DFT results

1. RuCo₄AlSi₄ (Amm2, #38): PBEsol density ρ 7.167 g/cm^3, ⟨d_NN⟩ 2.375 Å, unit-cell parameter a 2.842 Å, b-axis length 3.947 Å, lattice parameter c 19.67 Å, mean bond length at the Al site for 8-fold coordination 2.455 Å
2. HfTiTa2Si2 (Fmm2): r2SCAN density ρ 10.39 g/cm^3, ⟨d_NN⟩ 2.673 Å, mean bond length at the Ti site for 5-fold coordination 2.728 Å, mean bond length at the Hf site for 5-fold coordination 2.727 Å
3. Pd₃MnS₄ (P4₂/m, #84): r2SCAN density ρ 5.880 g/cm^3, ⟨d_NN⟩ 2.362 Å, unit-cell parameter a 6.512 Å, lattice parameter c 6.692 Å, mean bond length at the Mn site for 4-fold coordination 2.421 Å
4. Ge₄Ga₄Bi₄Se₃S (P3m1, #156): HSE06+D3 density ρ 6.120 g/cm^3, ⟨d_NN⟩ 2.507 Å, unit-cell parameter a 8.038 Å, lattice parameter c 8.120 Å, mean bond length at the Se site for 3-fold coordination 2.548 Å, mean bond length at the S site for 3-fold coordination 2.435 Å
5. In3Al2P2N2As (Pm): r2SCAN density ρ 4.801 g/cm^3, ⟨d_NN⟩ 2.194 Å, unit-cell parameter a 6.585 Å, b-axis length 3.814 Å, lattice parameter c 15.66 Å, lattice parameter β (conventional cell) 97.61 degrees
6. Ti₆Mo₃WRh₂ (I4mm, #107): r2SCAN density ρ 8.659 g/cm^3, ⟨d_NN⟩ 2.707 Å, unit-cell parameter a 4.419 Å, lattice parameter c 18.95 Å, mean bond length at the Mo site for 8-fold coordination 2.716 Å, mean bond length at the W site for 8-fold coordination 2.722 Å
7. CuAg₃Hf₂P₄ (Cm, #8): r2SCAN density ρ 8.052 g/cm^3, ⟨d_NN⟩ 2.475 Å, unit-cell parameter a 15.07 Å, b-axis length 3.873 Å, lattice parameter c 6.739 Å, lattice parameter β (conventional cell) 114.5 degrees
8. Pb₂In₃GaO₈ (R-3m, #166): HSE06 density ρ 7.863 g/cm^3, ⟨d_NN⟩ 2.122 Å, unit-cell parameter a 6.777 Å, lattice parameter c 15.23 Å, mean bond length at the In site for 6-fold coordination 2.211 Å, mean bond length at the Ga site for 6-fold coordination 2.029 Å